DFT results

Compound	Case	Method	Bond length from Ti to the ligand's O on N [Å]	Shortest bond length from Ti to water [Å]	Longest bond length from Ti to water [Å]
[Ti(NH2OH)(H2O)5]³⁺ in aqueous solution	octahedral, doublet, ligand bound by 1 O on N, protonated at amine N; ligand, in any protonation state: hydroxylamine	B3LYP-D4/C-PCM with no outer waters	1.918	2.059	2.116